{"formula": "α-cristobalite SiO2(101) with 4.9 single silanols per nm²", "case": "reaction O-SiHMe(OEt)* + O3 → O-SiH(OEt)(OOOMe)* (oxidant's insertion; following O-H* + SiHMe(OEt)2 → O-SiHMe(OEt)* + EtOH; the grafted Si is bonded to one O of the surface), 1.63 nm² cell", "xc": "ωB97M-V//r2SCAN+rVV10", "remark": "not checked against measurements", "energy of adsorption before reaction, with negative values for bound states [eV]": -0.25, "energy of reaction, from isolated reactants to product [eV]": -3.13, "energy of reaction from isolated reactants to product, at the best site identified [eV]": -3.21}